DFT results

amorphous SiO2 of low density, reaction Si-O + NH3 → Si-NH2 + H-O of one molecule with one Si-O bond, at one 1.63 Å bond picked for a low transition state and for a low product, with the attacked Si bonded to 4 O, and the leaving O to 2 Si at an angle of 160° to the bond
functional: transition-state theory on r2SCAN+rVV10
remark: not checked against measurements; the glass is a bond-switching model; no tunnelling or back reaction
log₁₀ A (pre-exponential factor A in s⁻¹, with zero-point correction, 25 °C): 13.9
base-10 logarithm of the unimolecular rate constant in s⁻¹ for reaction of the pre-reactive complex at 400 °C: 2.6
log10 per-bond rate (s⁻¹, equilibrated with 1 bar of gas, 400 °C): 0.1
log₁₀ A (pre-exponential factor A in s⁻¹, with zero-point correction, 400 °C): 13.2
base-10 logarithm of the unimolecular rate constant in s⁻¹ for reaction of the pre-reactive complex at 900 °C: 7.0
log10 per-bond rate (s⁻¹, equilibrated with 1 bar of gas, 900 °C): 2.2

Si40C44H60 model of a-SiC:H at 42 at% H, reaction Si-CH3 + CH3OH → Si-OCH3 + CH4 of one molecule with one Si-CH3 bond, single 1.85 Å bond chosen for low ETS, 4 C around the attacked Si, 3 H and 1 Si around the leaving C, whose other bonds make 105°, 111° and 116° with this one
functional: transition-state theory on r2SCAN+rVV10
remark: not checked against measurements; the glass is a bond-switching model; no tunnelling or back reaction
log₁₀ A (pre-exponential factor A in s⁻¹, with zero-point correction, 25 °C): 15.2
base-10 logarithm of the unimolecular rate constant in s⁻¹ for reaction of the pre-reactive complex at 400 °C: 2.5
log10 per-bond rate (s⁻¹, equilibrated with 1 bar of gas, 400 °C): -7.8
log₁₀ A (pre-exponential factor A in s⁻¹, with zero-point correction, 400 °C): 13.8
base-10 logarithm of the unimolecular rate constant in s⁻¹ for reaction of the pre-reactive complex at 900 °C: 6.9
log10 per-bond rate (s⁻¹, equilibrated with 1 bar of gas, 900 °C): -2.6

amorphous-phase GeSe, reaction Ge-Se + HF → Ge-F + H-Se of one molecule with one Ge-Se bond, at a typical bond of length 2.4 Å, where the Ge under attack has 2 Se and 2 Ge neighbors and the departing Se has 2 Ge, at 96° to the bond
functional: transition-state theory on r2SCAN+rVV10
remark: not checked against measurements; a learned potential made the glass; the attacked bond doesn't fully break; no tunnelling or back reaction
log₁₀ A (pre-exponential factor A in s⁻¹, with zero-point correction, 25 °C): 14.5
base-10 logarithm of the unimolecular rate constant in s⁻¹ for reaction of the pre-reactive complex at 400 °C: 2.9
log10 per-bond rate (s⁻¹, equilibrated with 1 bar of gas, 400 °C): -1.3
log₁₀ A (pre-exponential factor A in s⁻¹, with zero-point correction, 400 °C): 13.5
base-10 logarithm of the unimolecular rate constant in s⁻¹ for reaction of the pre-reactive complex at 900 °C: 7.1
log10 per-bond rate (s⁻¹, equilibrated with 1 bar of gas, 900 °C): 1.9

amorphous-phase GeS2, reaction Ge-S + HCl → Ge-Cl + H-S of one molecule with one Ge-S bond, one typical bond, r = 2.27 Å, θ(Ge–S–Ge) = 82°, nearest neighbors of attacked Ge: 4 S, of leaving S: 2 Ge
functional: transition-state theory on r2SCAN+rVV10
remark: not checked against measurements; a learned potential made the glass; a higher saddle may lie on the way; no tunnelling or back reaction
log₁₀ A (pre-exponential factor A in s⁻¹, with zero-point correction, 900 °C): 12.4

non-crystalline SiOₓ of composition x = 1.75 (Si40O70 cell), reaction Si-O + HBr → Si-Br + H-O of one molecule with one Si-O bond, at a typical bond of length 1.63 Å, where the Si under attack has 3 O and 1 Si neighbors and the departing O has 2 Si, at 147° to the bond
functional: transition-state theory on r2SCAN+rVV10
remark: not checked against measurements; the glass is a bond-switching model; the attacked bond doesn't fully break; a higher saddle may lie on the way; no tunnelling or back reaction
log₁₀ A (pre-exponential factor A in s⁻¹, with zero-point correction, 900 °C): 13.0